Calculated properties

Ni1 O2 Pt1, film with its surfaces parallel to the (11-20) planes, thickness ≈ 7 Å, indices referred to the ordered cell; HSE06 hybrid DFT (remark: not the ground state); electron work function: 4.89 eV
simple cubic polonium, (311) facet, slab thickness = 11.9 Å; DFT (PBEsol); electron work function: 4.54 eV
ScAuZnAl in F-43m, (110) surface, 11.4 Å film; optB88-vdW; electron work function: 4.44 eV
Au3In4Sn2 in I-4m2, (100) surface, 4.6 Å film; DFT (PBEsol); electron work function: 4.19 eV
HfN in P63/mmc, (10-10) surface, 10.8 Å film; DFT (PBEsol); electron work function: 3.86 eV; vs experiment: HfN (Fm-3m): work function = 3.7 eV
B1 Cr1 W1 in Immm, No. 71, (100) facet, slab thickness = 9.1 Å; optB86b-vdW; electron work function: 4.72 eV
Ir1 Ni1 Si1 in P4/nmm, No. 129, (100) facet, slab thickness = 12.2 Å; DFT-LDA; electron work function: 5.41 eV
Cu2 Si2 Zr1 in I4/mmm, No. 139, (100) facet, slab thickness = 7.4 Å; r2SCAN+SOC; electron work function: 4.67 eV
Eu1 Hg3, film with its surfaces parallel to the (0001) planes, approx. thickness 8 Å, Y instead of the outermost Eu; HSE06 hybrid DFT (remark: doubtful: this k-mesh is coarse for a metal); electron work function: 4.12 eV
Co1 Cr1 P2 in P21/m, No. 11, (001) facet, slab thickness = 17.3 Å; HSE06 hybrid DFT (remark: doubtful: the cells may be in different spin or electronic states, so their differences needn't come from the stated change); electron work function: 5.50 eV
PdIn2, (111) film, about 7 Å thick; HSE06 hybrid DFT; electron work function: 4.11 eV
Ti2 V4 W3 in P-3m1, No. 164, (10-11) facet, slab thickness = 10.2 Å; HSEsol (remark: doubtful); electron work function: 3.73 eV
Ag2 Al1 Te3 in Cc, No. 9, (010) facet, slab thickness = 19.9 Å; DFT (PBEsol); electron work function: 5.34 eV
Cr1 La1 O1 Se2 in C2/m, No. 12, (010) facet, slab thickness = 3.9 Å; DFT (PBEsol); electron work function: 4.63 eV
Rh4 Sc2 Sn1 Zn1 in R-3m, No. 166, (10-10) facet, slab thickness = 5.1 Å; vdW-DF; electron work function: 3.55 eV
Ba2 Mg1 Sn6 in P-3m1, No. 164, (11-20) facet, slab thickness = 10.4 Å; r2SCAN+D3(BJ)-ATM; electron work function: 3.95 eV
Co1 Hf1 Si3 in Cmmm, No. 65, (100) facet, slab thickness = 5.7 Å; vdW-DF-cx; electron work function: 4.63 eV
Br1 Co1 Te1 in Pmmn, No. 59, two-dimensional (2D) nanosheet, number of layers: 1; vdW-DF; electron work function: 5.71 eV
Hf1 Ni3 Zn2 in P-3m1, No. 164, (10-10) facet, slab thickness = 3.6 Å; DFT (PBEsol); electron work function: 3.62 eV
Sc2C in P-3m1, (11-20) surface, 9.9 Å film; r2SCAN meta-GGA; electron work function: 3.03 eV
SnSi4C in Imm2, (100) surface, 7.1 Å film; DFT (PBEsol); electron work function: 4.95 eV
Al1 Ge1 Te3, neutral vacancy on the Ge sublattice (V(Ge)) in a sheet, 40-atom simulation cell; r2SCAN+D3(BJ); electron work function: 5.62 eV
Mo1 Sb1 Ti2 in P4/mmm, No. 123, (110) facet, slab thickness = 12.0 Å; r2SCAN+SOC; electron work function: 4.35 eV
Cu1 La2 Mg4 Pt1 in Amm2, No. 38, (010) facet, slab thickness = 4.3 Å; HSE06 hybrid DFT; electron work function: 2.76 eV